DFT results

[DFT-HSE06] tetragonal PbCeN [P4/nmm, no. 129]: calculated E_g^SOC = 0.00 eV
[DFT-r2SCAN] hexagonal Hf3Zr3AlSb2 [P-62m, no. 189]: calculated E_g^SOC = 0.00 eV
[r²SCAN+rVV10] rhombohedral ScZr4Te8 [R-3m, no. 166]: calculated E_g^SOC = 0.00 eV
[r²SCAN+rVV10] rhombohedral BiIn4SnS8 [R3m, no. 160]: calculated E_g^SOC = 0.00 eV
[DFT-r2SCAN] tetragonal SrSnN [P4/nmm, no. 129]: calculated E_g^SOC = 0.00 eV
[DFT-HSE06] monoclinic AgSn2SbSe4 [P2/m, no. 10]: calculated E_g^SOC = 0.00 eV
[DFT-r2SCAN] monoclinic Ti8VBi2 [C2/m, no. 12]: calculated E_g^SOC = 0.00 eV
[DFT-r2SCAN] hexagonal Hf6MoSb2 [P-62m, no. 189]: calculated E_g^SOC = 0.00 eV
[DFT-r2SCAN] tetragonal Ca2PdAuN [P4/mmm, no. 123]: calculated E_g^SOC = 0.00 eV
[DFT-HSE06] Hg2SnI2 [Cmmm]: calculated E_g^SOC = 0.00 eV
[DFT-HSE06] tetragonal PtTeCl [P42/mmc, no. 131]: calculated E_g^SOC = 0.00 eV
[DFT-HSE06] Na2RaSn [Pmmn]: calculated E_g^SOC = 0.00 eV
[DFT-HSE06] trigonal GeSb4Se4 [P-3m1, no. 164]: calculated E_g^SOC = 0.20 eV
[DFT-HSE06] monoclinic PdPt3Te8 [C2/m, no. 12]: calculated E_g^SOC = 0.00 eV
[DFT-r2SCAN] tetragonal HfAg4Zn5 [P4/mmm, no. 123]: calculated E_g^SOC = 0.00 eV
[DFT-r2SCAN] Ca2ZrPt3Si4 [P-4m2]: calculated E_g^SOC = 0.00 eV